Simulation summary

CoNi2Al3Si4 (I4/mmm, #139), (112) face, ISPIN = 1; r2SCAN meta-GGA; work function 4.51 eV
In12Sn5Te12 (I-43m, #217); r²SCAN+rVV10; magnetic moment 0.00 μB per atom
CsGaAs4 (Pnma); r²SCAN+rVV10; formation energy -0.42 eV per atom
Nb3Ru (Fm-3m, #225), (110) face; r2SCAN meta-GGA; work function 4.39 eV
Sr10Sb2Te7 (Cmcm, #63); r²SCAN+rVV10; density 4.59 g/cm³; energy above competing phases 57 meV/atom; cohesive energy 4.03 eV/atom
Hg3ScHf5N5 (P3m1, #156); r2SCAN meta-GGA; mean surface energy of the equilibrium shape 0.94 J/m²; share of the equilibrium shape on its main form of face 55 %; flatness of the equilibrium shape 2.48; elongation of the equilibrium shape 1; sphericity of the equilibrium shape 0.75; formation energy of a 5 nm particle -1.305 eV per atom
dibarium titanate (I4/mmm, #139); r²SCAN+rVV10; formation energy -3.36 eV per atom; vs observed: Ba2TiO4 (monoclinic, P21/c): formation enthalpy -2233.4 kJ/mol (298 K)
Mn12Ge11O32(CO4) (P1, #1); HSE06 hybrid DFT; calculated band gap 2.77 eV
Ag5CuV2O8 (P1, #1); r2SCAN meta-GGA; density 6.23 g/cm³; energy above competing phases 18 meV/atom; cohesive energy 4.43 eV/atom
TiFeCo (Imma, #74), (100) face; r2SCAN meta-GGA; surface energy 2.62 J/m²
Mg11Fe4O15 (Immm, #71); r2SCAN meta-GGA; shear modulus 103 GPa; Young's modulus 258 GPa
Ac3Ni4Rh2B6C3 (I4/mmm); r2SCAN meta-GGA; magnetic moment 0.00 μB per atom